Calculated properties

At the PBEsol on HSE06 geometries level, C on O's site next to Zn on Al's site in alpha-Al2O3 (space group R-3c) (charge 0, spin 1/2, about C1 symmetry) (remark: this charge is never the stable one) shows a spin population summed over all Al atoms of 0.07 electrons, a spin population summed over all C atoms of 0.63 electrons, a spin population summed over all O atoms of 0.25 electrons and a spin population summed over all Zn atoms of 0.04 electrons.